According to HSE06 on r2SCAN geometries, a Ga atom (bonded to 4 O; 3.75 Å from the defect) at interstitial H (charge -1; as a hydroxyl; nearest metals Ga at 2.4 Å, Ga at 2.5 Å, In at 2.6 Å, Ga at 3.0 Å and Ga at 3.1 Å) in amorphous oxide of In and Ga in the atomic ratio 1:5 (remark: such values missed their lab check; a learned potential made the glass; metals trap two of the electrons, and in HSE06 such forms are almost never as stable as charge +1) has a quadrupole coupling C_Q of ⁷¹Ga of -15.2 MHz. At the HSE06 level, the Al_{Ge}–F_{i} complex in Ge (lowest formation energy configuration for each q) shows a relaxation volume (charge 0) of 18.6 Å³, a slope of the formation energy with tensile biaxial strain in the (001) plane (charge 0) of -109 meV/%, a slope of the formation energy with tensile strain under uniaxial stress along [110] (charge 0, minimum over orientations) of -83 meV/% and a slope of the formation energy with tensile strain under uniaxial stress along [110] (charge 0, maximum over orientations) of -24 meV/%. At the transition-state theory with Eckart tunneling on ωB97M-V//ωB97X-D3(BJ) level, CH3OH oxidative addition at Ir(Me-amd)(CO) forming IrH(Me-amd)(CH3O)(CO) in the gas phase (Me-amd: N,N'-dimethylacetamidinate) (remark: this method missed its lab check on rates; overstated, as the saddle lies below the reactants; may be far slower at low pressure) shows a log10 of the reaction probability per collision (100 °C, high-pressure limit) of -0.6, a log10 of the reaction probability per collision (200 °C, high-pressure limit) of -1.6, a log10 of the reaction probability per collision (300 °C, high-pressure limit) of -2.4 and a log10 of the reaction probability per collision (400 °C, high-pressure limit) of -2.8. According to optB88-vdW//rev-vdW-DF2, HBr adsorbed on the Br-precovered (6.4 nm⁻²), Si-terminated (112) surface of tetragonal WSi2 (simulation cell of 1.24 nm² in the surface plane) (remark: the same calculation in rev-vdW-DF2 missed its lab check on clean surfaces; the surface itself rearranges; the layer has a lower arrangement that the search missed) has an adsorption energy (negative if bound) of -0.28 eV and a change in adsorption energy from the clean surface (positive if weaker) of 0.06 eV.